We ran r2SCAN ΔSCF on r2SCAN+rVV10 geometries on a W atom (in Cl4W; bonded to 4 Cl, and to 2 O of the surface) of reacted WCl5 (split into Cl4W (on Mo and O) and Cl (on Mo)) on (110) surface of molybdenum with a 2×1 superstructure of oxygen in threefold hollows at half-monolayer coverage (adsorption density 0.89 nm⁻²) (remark: not checked against measurements; other products may be lower; about the mean of a spin-split line; less sure for a transition metal in a compound) and found that its initial-state W 4f7/2 binding energy shift (vs. W bound to 6 F in gaseous WF6, work function of the adsorbate-free surface added) is -3.46 eV.
We ran r2SCAN+rVV10 on a Pt atom (bonded to 4 C, and to 3 Rh of the surface) of intact adsorbed Pt(MeCp)Me3 on clean Rh(111) (adsorption density 1.01 nm⁻²) (remark: partly dissociated, with a bond stretched by over 18%) and found that its shortest Pt-C bond distance is 2.07 Å, its Pt-C bond length (max) is 2.20 Å, its minimum adsorbate–substrate bond length d(Pt–Rh) is 2.57 Å, its maximum Pt–Rh bond distance to the substrate is 2.86 Å and its Δz above the uppermost heavy atom of the adsorbate-free surface is 2.3 Å.